Calculations on a cadmium atom occupying an indium lattice site in Ag2InSSe2 [Cc, No. 9] (sublattice concentration 1/6) with HSE yield a D(E) averaged from about 0.4 eV below to about 0.4 eV above E_F of 0.486 states/eV per atom. Calculations on Co substituting for Fe in FeSi2 [P4/mmm] (12.5% Co) with PBEsol+SOC yield a D(E) averaged from about 0.4 eV below to about 0.4 eV above E_F of 0.437 states/eV per atom, a maximum site-projected spin moment of 0.167 μ_B and a maximum on-site orbital magnetic moment (absolute value) of 0.006 μ_B. With optB88-vdW, we obtain for a lead atom occupying a silver lattice site (12-fold site) in Ag8Al4Y [C2/m, No. 12] (sublattice concentration 1/16) a D(E) averaged from about 0.4 eV below to about 0.4 eV above E_F of 0.320 states/eV per atom. Calculations on CaHfP4Y2 [P2/m, No. 10] with HISS yield a D(E) averaged from about 0.4 eV below to about 0.4 eV above E_F of 0.069 states/eV per atom.